Ru(0001) surface with a 1/4 ML p(2×2) oxygen adlayer in hcp hollow sites, C atom (bonded to H and 2 C; one of 4 alike) of intact adsorbed NiCp2, coverage 0.99 per nm² by r2SCAN ΔSCF on r2SCAN+rVV10 geometries (remark: its lab check passed, but had no case like this; partly dissociated, with a bond stretched by over 18%) -> C 1s binding energy (referenced to the Fermi level, calibrated to one measured line) 283.32 eV
free-standing rutile (P42/mnm) TiO₂(001) slab with 10 cation layers, 2×2 cell, with 3 × (O added as a peroxide) on each face per 84 Å² cell by one-shot HSE06 on r2SCAN+rVV10 orbitals and geometries (remark: not checked against measurements; the k-mesh can miss a band edge) -> mean ionization potential (IP) of the top and bottom surfaces 7.67 eV
Al3Ti (space group I4/mmm), free-standing 0.47 nm diameter [110] nanowire, D022 structure, 6 atoms per repeat, as Al4Ti2 by DFT (r2SCAN) (remark: partly reconstructed from the ideal cut; magnetic here, unlike the bulk, perhaps spuriously) -> mean change in bond length after relaxation, relative to the as-cut structure -0.6 %, maximum transverse internuclear separation d_max in the wire 3.4 angstrom
HfSiO4 (space group I41/amd), Mn on Hf's site, net spin 3 μB at charge 0 and 4 μB at charge -1 by hybrid DFT (HSE06) (remark: such values missed their lab check) -> relaxation energy in charge state 0, from the equilibrium geometry of charge state -1 1.21 eV, electron–phonon coupling strength (Huang–Rhys factor) in charge state 0, from the geometry of charge state -1 24, energy of the effective phonon mode at charge 0, 1D configuration coordinate for the 0/-1 transition 42 meV, relaxation energy in charge state -1, from the equilibrium geometry of charge state 0 1.39 eV, electron–phonon coupling strength (Huang–Rhys factor) in charge state -1, from the geometry of charge state 0 38, energy of the effective phonon mode at charge -1, 1D configuration coordinate for the 0/-1 transition 31 meV
N_O at the (-111) twin boundary in monoclinic HfO₂, charge -1, one solute atom per 1.32 nm² by DD-PBE0 (remark: not checked against measurements; no finite-size charge correction; the two grains differ in potential) -> energy of the solute at its most stable segregation site minus that on a substitutional site in bulk HfO₂ -0.17 eV
hydroxylated α-Al₂O₃(0001) with a bridging OH density of 15.3 nm⁻², band of the scissor of CH2 bonded to two C (mixed with the bend of CH bonded to two C and Ru; 2 modes per cell) at the reacting site after the step Ru(chd)(CO)3 → Ru(chd)(CO)2* + CO (chd = 1,3-cyclohexadiene), 1.4 nm² cell by DFT (PBEsol) (remark: such values missed their lab check in r2SCAN+rVV10; the product may have lower forms) -> harmonic vibrational frequency (intensity-weighted average) 1437 1/cm
amorphous SiO2 with 4.1 OH per nm², reaction O-H* + O-InCl2* → (O)2InCl* + HCl (later ligand exchange; following O-H* + InCl3 → O-InCl2* + HCl; the grafted In is bonded to one O and one OH of the surface), 1.45 nm² cell by rev-vdW-DF2//r2SCAN+rVV10 (remark: r2SCAN+rVV10 missed its lab check on barriers; may be largely strain; one patch of a glass that a learned potential made; the saddle may be that of another motion) -> activation energy E_a 1.39 eV, reverse activation energy relative to the adsorbed products 0.09 eV, overall energy barrier including desorption (largest rise from any state to a subsequent one) 1.57 eV
Al(N(CH3)3) adsorbed on Rh(111) precovered with 9.9 AlCl per nm², 1.01 nm² cell by r2SCAN+rVV10//rev-vdW-DF2 (remark: the same calculation in rev-vdW-DF2 missed its lab check on clean surfaces; the surface itself rearranges; the layer rearranges into a higher form than its reference, and a lower one may exist; an adsorbed state may be short-lived; the slab's lower magnetic state isn't used) -> formation energy (reference phases: Al(s), CH₄(g), NH₃(g), H₂(g)) 2.31 eV, change in adsorption energy relative to the clean surface (positive = weaker binding) 2.30 eV